crystal; symmetry; case; functional; result
full-Heusler SnCo₂Mn; -; -3% biaxial strain parallel to (001); PBEsol; lowest optical phonon frequency at Γ (imaginary shown as negative) 195.0 cm⁻¹
K6O2S; P-31m; -; PET-OMat-S (machine-learned potential); lowest optical phonon frequency at Γ (imaginary shown as negative) 53.38 cm⁻¹
La₂Mg₃Ba; P4/mmm; -3% [110] uniaxial strain; PET-OMAD-S (machine-learned potential); lowest optical phonon frequency at Γ (imaginary shown as negative) 52.81 cm⁻¹
Hf4GaPC2; P-6m2; -; HSE06; lowest optical phonon frequency at Γ (imaginary shown as negative) 71.40 cm⁻¹
Co3GeAl2; P4/mmm; -; PBEsol; lowest optical phonon frequency at Γ (imaginary shown as negative) 125.2 cm⁻¹
Si₂SeS₂; Cc; -; N12; "lowest optical phonon frequency at Γ (imaginary shown as negative) -36.73 cm⁻¹; ⟨ε_∞⟩ 4.983; directionally averaged long-wavelength refractive index 2.232"
InCu₂; Cmcm; under biaxial strain of +1.5% in the (001) plane, other dimensions fixed; PBEsol; lowest optical phonon frequency at Γ (imaginary shown as negative) 71.29 cm⁻¹
Na2CdI4; Cmmm; -; MACE-MPA-0 (machine-learned potential); lowest optical phonon frequency at Γ (imaginary shown as negative) 31.17 cm⁻¹
BaY3Pd; Pm-3m; -; AM05; lowest optical phonon frequency at Γ (imaginary shown as negative) 25.28 cm⁻¹
Ca₂SrTe₃; P3̄m1; -; PET-OMat-S+D3(BJ) (machine-learned potential); "lowest optical phonon frequency at Γ (imaginary shown as negative) 70.47 cm⁻¹; orientation-averaged phonon thermal conductivity at 300 K 6.468 W/(m K); basal-plane (⊥ c) lattice thermal conductivity at T = 300 K 6.440 W/(m K); c-axis phonon thermal conductivity κ_ph at T = 300 K 6.524 W/(m K); orientation-averaged phonon thermal conductivity at 300 K for isotopically pure material 6.681 W/(m K)"
trititanium tetranitride (Ti₃N₄); R3̄m; -; PBEsol; lowest optical phonon frequency at Γ (imaginary shown as negative) -44.14 cm⁻¹
trilithium vanadate (Li₃VO₄); I4̄2m; -; PBEsol; "lowest optical phonon frequency at Γ (imaginary shown as negative) 234.8 cm⁻¹; ⟨ε_∞⟩ 3.254; directionally averaged long-wavelength refractive index 1.804; optical birefringence (extraordinary minus ordinary) -0.003"
Ta3Zr2CN4; P3m1; -; PBEsol; "lowest optical phonon frequency at Γ (imaginary shown as negative) 64.86 cm⁻¹; phonon-limited in-plane resistivity ρ_ab at 300 K 27.18 micro-ohm cm; c-axis ρ_e-ph at 300 K 248.0 micro-ohm cm; electron-phonon coupling constant λ 0.478; electron mean free path λ (300 K) 3.540 nm"
Mo₅V₃; P4/mmm; at 16 gigapascals; HSE06; lowest optical phonon frequency at Γ (imaginary shown as negative) 73.68 cm⁻¹
AlW₂RuN₄; P3m1; -; PET-OMat-S (machine-learned potential); lowest optical phonon frequency at Γ (imaginary shown as negative) 54.40 cm⁻¹
Zr₂Nb₃Sc; P6̄2m; lattice fixed to that of ScHf₃Zr₂; PBEsol; lowest optical phonon frequency at Γ (imaginary shown as negative) -39.56 cm⁻¹